Formula  Case  Method  Remark  Result
MoCl₅* dissociation to MoCl₄* + Cl* on NH/Mo(110) with 10.7 NH species/nm²  1.12 nm² cell  harmonic transition-state theory on RPBE//rev-vdW-DF2  the layer rearranges into a higher form than its reference, and a lower one may exist; an adsorbed state may be short-lived; the barrier may be too high, as the path starts above the reactants' lowest state; may be too fast, as any rise to the separated fragments isn't counted  log₁₀ of the forward rate constant kf (s⁻¹) at 200 °C -8.4; log₁₀ of the forward rate constant kf (s⁻¹) at 300 °C -4.8; log₁₀ of the forward rate constant kf (s⁻¹) at 400 °C -2.3
bare NiSi(010) slab cut from the Pnma cell with b as its shortest edge  reaction BuSH → C4H9S* + H* (by C-H scission; BuSH = butanethiol), 1.13 nm² cell, gas at 10 Pa  transition-state theory on r2SCAN+rVV10  this method missed its lab check on sticking probabilities; the slab has a lower form; with estimated vibrations  log10 of the frequency factor for reaction of the adsorbed molecule in s⁻¹ at 250 °C 12.7; log10(k/s⁻¹) from the adsorbed state at 250 °C 3.0
uncovered (111) face of rhodium  C atom (bonded to 3 H and N; one of 6 alike) of intact adsorbed SiH(NMe2)3, coverage 1.01 per nm²  r2SCAN ΔSCF on r2SCAN+rVV10 geometries  not checked against measurements; partly dissociated, with a bond stretched by over 18%; at best metastable, as a reacted form is lower  C 1s core-level shift relative to C bonded to 3 H and N in gas-phase SiH(NMe2)3, with the work function of the adsorbate-free surface added -1.06 eV; initial-state part of the C 1s shift (relative to C bonded to 3 H and N in gaseous SiH(NMe2)3, after adding the adsorbate-free surface's work function) 1.36 eV; final-state (screening) part of the C 1s shift (relative to C bonded to 3 H and N in gaseous SiH(NMe2)3, after adding the adsorbate-free surface's work function) -2.42 eV
amorphous multicomponent oxide with In, Ga and Zn cations in a mole ratio of 1:3:6  Ga atom (bonded to 4 O; 3.99 Å from the defect) at interstitial H (charge -1; as H on metal; nearest metals Ga at 1.6 Å, In at 2.4 Å, Zn at 2.9 Å, Ga at 2.9 Å and Ga at 3.0 Å)  r2SCAN meta-GGA  such values missed their lab check; a learned potential made the glass; usually not the lowest form at this charge  nuclear quadrupole coupling constant C_Q of ⁷¹Ga 10.2 MHz; EFG asymmetry parameter η 0.74